Relaxed structures from a DFT study of the aqueous cleavage of the Si-O bond of Si(CH3)2(OH)-OSi(OH)3 (a cluster model of a low-k organosilicate) by HF2⁻; 3 further explicit waters

They can include metastable forms and fragments. Learned potentials proposed many of the starting structures.

The reactants' complex (2 C, 2 F, 17 H, 8 O and 2 Si atoms, charge -1, singlet), relaxed in B3LYP-D4 in a continuum of water:
31
pbc="F F F"
C -0.701 0.93 2.697
Si 0.012 -0.346 1.562
C 0.003 -2.068 2.248
O 1.569 0.143 1.229
O -0.851 -0.379 0.153
Si -1.255 0.257 -1.289
O -2.151 1.606 -1.146
O -2.181 -0.814 -2.102
O 0.122 0.631 -2.113
F 2.835 -1.564 -0.412
F 1.619 -1.516 -2.366
O -0.828 3.651 0.033
O 1.568 2.4 -0.44
O -0.609 -3.008 -2.483
H -0.14 0.971 3.645
H -0.668 1.929 2.233
H -1.752 0.695 2.93
H -1.029 -2.401 2.447
H 0.568 -2.116 3.194
H 0.46 -2.775 1.537
H 2.102 -0.468 0.668
H -1.726 2.396 -0.716
H -1.731 -1.681 -2.275
H 0.746 -0.126 -2.263
H 2.28 -1.555 -1.323
H 0.093 3.303 -0.083
H -0.858 4.466 -0.491
H 1.675 1.715 0.258
H 1.19 1.881 -1.182
H -0.631 -3.6 -1.715
H 0.269 -2.559 -2.435

The products' complex (2 C, 2 F, 17 H, 8 O and 2 Si atoms, charge -1, singlet), relaxed in B3LYP-D4 in a continuum of water:
31
pbc="F F F"
C 1.509 -0.73 -3.529
Si 0.648 0.334 -2.293
C 0.433 2.111 -2.749
O 1.357 0.138 -0.829
O -1.799 1.262 0.979
Si -2.352 -0.222 1.331
O -1.835 -1.335 0.224
O -3.984 -0.039 1.287
O -1.945 -0.802 2.795
F -0.89 -0.273 -2.161
F 0.692 1.725 1
O 0.825 -2.271 0.496
O 0.598 -1.523 3.165
O 1.759 0.972 3.24
H 0.982 -0.709 -4.497
H 1.556 -1.774 -3.18
H 2.539 -0.372 -3.689
H 1.415 2.598 -2.864
H -0.131 2.65 -1.972
H -0.112 2.204 -3.703
H 1.121 0.791 -0.088
H -1.665 -1.013 -0.681
H -4.531 -0.818 1.463
H -0.998 -1.088 2.958
H -0.809 1.45 0.999
H -0.145 -2.155 0.425
H 1.16 -1.472 0.032
H 1.054 -0.649 3.247
H 0.807 -1.829 2.251
H 1.351 1.316 2.397
H 1.388 1.521 3.946

An intermediate (2 C, 2 F, 17 H, 8 O and 2 Si atoms, charge -1, singlet), relaxed in B3LYP-D4 in a continuum of water:
31
pbc="F F F"
C -0.465 -1.895 1.132
Si -0.405 -0.029 1.322
C -0.078 0.875 2.933
O 1.498 -0.081 0.976
O -0.595 0.95 -0.024
Si -0.906 0.994 -1.613
O -0.055 2.199 -2.324
O -2.469 1.347 -1.924
O -0.559 -0.465 -2.292
F -2.187 -0.021 1.607
F 2.87 -1.367 2.442
O 2.013 -0.95 -1.488
O -4.086 -0.001 -0.227
O 2.573 1.502 -2.604
H 0.502 -2.359 0.898
H -0.854 -2.346 2.059
H -1.178 -2.155 0.332
H -0.997 1.214 3.432
H 0.465 0.211 3.626
H 0.57 1.749 2.759
H 1.878 0.811 0.952
H 0.91 2.024 -2.461
H -3.135 0.865 -1.367
H 0.343 -0.81 -2.089
H 2.258 -0.795 1.804
H 1.882 -0.704 -0.526
H 2.528 -1.77 -1.498
H -3.412 -0.082 0.493
H -4.256 -0.909 -0.52
H 2.832 1.424 -3.535
H 2.515 0.573 -2.275
